Simulation summary

Hg2Pb2TeSe3 (Fmm2)
functional: DFT (PBEsol)
remark: doubtful: the cell and its end members may not have kept one structure
energy of mixing from HgPbSe2 and HgPbTe2 in the P-4m2 structure: -0.856 meV/atom